Calculated properties

At the DFT-r2SCAN level, a Si vacancy near the relaxed Si0.5Ge0.5(001)/SiO2 interface (d_int = 8.9 Å in Si0.5Ge0.5 (interface #2), 1NN shell: 2 Ge, 2 Si) (remark: one site in one model; one charge is only metastable; a nearby site is lower; a lower state of another sort isn't counted; the same calculation in HSE06 missed its lab check) shows an Et − Ev (-2/-3), Si0.5Ge0.5 of 0.80 eV and an Et − Ev (-3/-4), Si0.5Ge0.5 of 0.82 eV.
According to DFT-r2SCAN, P on Si's site with added H near the interface of pseudomorphic Si0.5Ge0.5 on Si(001) (3.4 Å from interface 1 on the Si side) (remark: one site in one model; one charge is only metastable; the passivant doesn't stay bonded at the defect; its depth differs with its charge; the same calculation in HSE06 missed its lab check) has an Et − Ev (+2/0), Si0.5Ge0.5 of -0.36 eV and an Et − Ev (+1/0), Si0.5Ge0.5 of -0.43 eV.